Simulation summary

* substitutional Mo on the Ir site at the Σ3 (112)[1-10] symmetric tilt grain boundary of CsCl-type IrAl, substituted for Ir where the boundary is most open, one solute atom per 0.88 nm² of grain boundary: r²SCAN (remark: not checked against measurements) energy change on moving the solute from a substitutional site in bulk IrAl to the segregation site 0.15 eV